According to HSEsol, the Rb2CaCl2I2 (100) surface (#139) (13.3 Å slab) has a computed band gap of 4.63 eV.

According to rev-vdW-DF2, the (100) surface of IrRh3 (I4/mmm) (9.5 Å film) has a work function of 5.53 eV.

At the SCAN+rVV10 level, CuSe2 (copper diselenide) (#194) (remark: doubtful: it includes the strain energy of another functional's geometry) shows an energy of formation of -0.09 eV per atom. As measured, CuSe2 (phase not stated) has a formation enthalpy of -10.3 kcal/mol (298 K).

At the HSE06+D3 level, a sheet of TaTe4I (#2) (1-layer slab) shows an ionization potential of 5.47 eV.

At the DFT-PBEsol level, In2GaAlAs4 (#115) shows a computed widest gap near the Fermi level of 0.229 eV and a computed gap between filled and empty levels of 0.229 eV.

At the DFT-PBEsol level, Sn3Si2GeN8 (Cm) (remark: doubtful: two programs disagree under PBEsol) shows an energy of formation of -0.18 eV per atom.

According to r2SCAN+rVV10, Co4Pt5Cu (#123) (remark: doubtful: it includes the strain energy of another functional's geometry) has an energy of formation of -0.16 eV per atom.

According to DFT (r2SCAN), a Zn-for-In substitution (site 4 of 7) in In7P2Sb5 (#8) (substitution level 1/21) has a computed gap between filled and empty levels of 0.000 eV.

At the DFT (r2SCAN) level, SnGe3SSe3 (Pm) (remark: doubtful: the cell is unstable against strain in DFT) shows a shear modulus (Hill average) of 19.79 GPa, a Young's modulus (Hill average) of 49.69 GPa, a Poisson's ratio (Hill average) of 0.255, a longitudinal speed of sound in a polycrystal of 3.413 km/s, a transverse speed of sound in a polycrystal of 1.956 km/s and an elastic Debye temperature of 223.4 K.

At the TM level, the Y2Pd6Sb3 (10-10) surface (#189) (13.1 Å slab) (remark: doubtful: it includes the strain energy of another functional's geometry) shows a surface energy of 0.96 J/m².

At the DFT-PBEsol level, a (100) film of ZrPd2Zn2 (film thickness ~11 Å, plane indexed on the ordered lattice, Au replacing the outermost Pd atoms) shows a mean distance to the nearest neighbour of 2.629 Å, a height between the outermost atoms of 9.844 Å and a distance from a replaced site to the nearest atom of the rest of the film of 2.677 Å.

At the hybrid DFT (HSE06) level, In8PAs6Sb (#8) shows a computed widest gap near the Fermi level of 0.246 eV and a computed gap between filled and empty levels of 0.246 eV.

At the DFT-PBEsol level, Ga2AlTe4 (I-42m) shows a density of 5.209 g/cm³, a mean distance to the nearest neighbour of 2.654 Å, a lattice constant a of 6.079 Å, a lattice constant c of 11.68 Å and a mean distance from Ga to its 4 nearest neighbours of 2.707 Å.

At the DFT-PBEsol level, LiCu2TaSeS3 (Cm) shows a mean electronic relative permittivity of 5.176 and a long-wavelength refractive index (mean over directions) of 2.275.

According to PET-OMat-S (machine-learned potential), the (11-20) surface of Y3N2 (R-3m) (5.2 Å film) has a surface energy of 1.17 J/m².

According to MACE-MPA-0 (machine-learned potential), Rb2KTa3O9 (#156) has a shear modulus (Hill average) of 41.91 GPa, a Young's modulus (Hill average) of 110.7 GPa, an elastic constant C11 of 216.0 GPa, an elastic constant C12 of 67.93 GPa, an elastic constant C13 of 34.89 GPa and an elastic constant C33 of 220.4 GPa.

According to DFT (r2SCAN), the (100) surface of CsLi2Sb (Pmmn) (14.3 Å film) has an electron affinity of 2.05 eV.

According to HISS, the MgCdZn2Se4 (010) surface (#8) (8.2 Å slab) has a computed smallest direct gap of 3.265 eV.

At the vdW-DF2 level, a Sc-for-Ti substitution in Zn2TiO4 (zinc orthotitanate) (#95) (substitution level 1/4) (remark: doubtful: the moment doesn't fit the electron count, so bands are partly filled on this k-mesh) shows a computed widest gap near the Fermi level of 2.378 eV and a computed gap between filled and empty levels of 0.000 eV. Experiment gives undoped Zn2TiO4 (cubic inverse spinel, Fd-3m) an optical gap of 3.44 eV (direct Tauc plot, phase assigned within multiphase powder, diffuse reflectance Tauc plot).

According to HISS, RuRhZnSn (#216) has a density of states within about 0.4 eV of the Fermi level of 0.213 states/eV per atom.

At the hybrid DFT (HSE06) level, a neutral Ge vacancy in ordered Ge0.125Si0.875 (#115) (64-atom simulation cell) shows a computed widest gap near the Fermi level of 0.256 eV, a computed gap between filled and empty levels of 0.256 eV and a largest spin moment on one atom of 0.000 μB.

At the DFT (r2SCAN) level, a neutral S vacancy (site 4 of 4) in Cu4MnSi2S7 (#1) (28-atom simulation cell) shows a mean outward shift of the defect site's first shell of neighbours of -0.444 Å and a largest shift of a host atom of 0.987 Å.

At the hybrid DFT (HSE06) level, Pd5SnSe (#123) shows a density of states within about 0.4 eV of the Fermi level of 0.447 states/eV per atom.

At the WC level, the La2Rh2Au (110) surface (#65) (3.8 Å slab) (remark: doubtful: it includes the strain energy of another functional's geometry) shows a surface energy of 1.31 J/m².

According to PBEsol+DMFT, the (100) surface of HfFe4Ge2 (P42/mnm) (3.5 Å film) has a largest lasting moment of a d shell in the paramagnet of 2.573 μB and a largest instantaneous moment of a d shell of 2.781 μB.

According to hybrid DFT (HSE06), the (11-20) surface of Ti4C2AsP (P-6m2) (4.7 Å film) has a work function of 4.04 eV.

At the DFT (r2SCAN) level, a S-for-O substitution (site 2 of 8) in HfTi2VO8 (#8) (substitution level 1/32) shows a net spin moment of the cell of 4 μB and a largest spin moment on one atom of 0.807 μB.

According to hybrid DFT (HSE06), Hf6ZrCN6 (Cm) has a density of states within about 0.4 eV of the Fermi level of 0.232 states/eV per atom.

At the BLYP level, the SrPdP (001) surface (#198) (12.7 Å slab) shows a work function of 2.92 eV.

At the DFT (LDA) level, an As-for-Te substitution (site 1 of 2) in Cu2HgSiSTe3 (#8) (substitution level 1/12) shows a computed gap between filled and empty levels of 0.000 eV.

At the DFT (r2SCAN) level, a neutral Ba vacancy in BaSrAgSb (#216) (32-atom simulation cell) shows a mean outward shift of the defect site's first shell of neighbours of 0.059 Å and a largest shift of a host atom of 0.246 Å.

At the DFT (r2SCAN) level, a neutral Zr-on-Hf antisite in HfZrCGe (P-6m2) (32-atom cell, from the pure elements) shows a defect formation energy of -0.03 eV.